Computed values

With RPBE//r2SCAN+rVV10, we obtain for the etch step (*Ge)(*GeH)2GeF + HF(g) + NH3(g) → (*Ge)(*GeH)GeF2 + *GeH2 + NH3(g) (HF breaking the Ge-Ge chain bond, with NH3 as the proton's relay) on slab of Ge(110) whose top-layer atoms are each capped with one H (lateral cell size: 1.36 nm²) (remark: not checked against measurements) a simultaneous adsorption energy of both reactant molecules (below zero when bound) of -0.50 eV, an energy of reaction for infinitely separated reactants and products of 1.02 eV, a reaction energy before product desorption (relative to isolated reactants) of 1.04 eV and a desorption energy E_des of the volatile product of -0.02 eV.

With HSE06-D3(BJ)//r2SCAN+rVV10, we obtain for the etch step (*O)2SiF2 + HF(g) + H2O(g) → (*O)SiF3 + *OH + H2O(g) (HF breaking the Si-O back bond, with H2O as the proton's relay; once the site has reacted with 1 HF) on amorphous SiO2 with a surface OH concentration of 4.1 × 10¹⁴ cm⁻² (Si site, starting bonds (Å): F 1.57, F 1.57, O 1.61, O 1.61, cell 1.45 nm²) (remark: not checked against measurements; one patch of a glass that a learned potential made; one site of one small amorphous model; the surface is metastable, as it has a lower form) a joint adsorption energy of both molecules prior to reaction, with negative values for bound states of -1.30 eV, a reaction energy at infinite separation of both reactants and products of -0.60 eV, a ΔE from separated reactants to adsorbed products, prior to desorption of -1.28 eV and a ΔE_des of the gaseous product of 0.68 eV.

With rev-vdW-DF2//r2SCAN+rVV10, we obtain for the etch step (*Si)(*SiH)2SiH + HF(g) + NH3(g) → (*Si)(*SiH)2SiF + H2(g) + NH3(g) (HF replacing H, with NH3 as the proton's relay) on slab of Si(110) whose top-layer atoms are each capped with one H (lateral cell size: 1.25 nm²) (remark: not checked against measurements) a simultaneous adsorption energy of both reactant molecules (below zero when bound) of -0.86 eV, an energy of reaction for infinitely separated reactants and products of -0.98 eV, a reaction energy before product desorption (relative to isolated reactants) of -1.22 eV and an E(both gaseous products desorbed) − E(both adsorbed) of 0.24 eV.

Calculations on the etch step (*N)SiF3 + HF(g) + H2O(g) → *NH + H2O(g) + SiF4(g) (HF breaking the last Si-N back bond, with H2O as the proton's relay; once the site has reacted with 2 HF; the site also has a dative bond to *NH2) on a-Si3N4 (NH2 areal density = 4.3 nm⁻², NH areal density = 4.3 nm⁻²) (initial d(Si–F) = 1.61, 1.61 and 1.63 Å, d(Si–N) = 1.72 and 2.15 Å at the reacting Si, 1.72 Å bond cleaved, 1.16 nm² supercell) with HSE06-D3(BJ)//r2SCAN+rVV10 with a CCSD(T) cluster correction (remark: not checked against measurements; one patch of a glass that a learned potential made; one site of one small amorphous model; the surface is metastable, as it has a lower form) yield a simultaneous adsorption energy of both reactant molecules (below zero when bound) of -0.97 eV.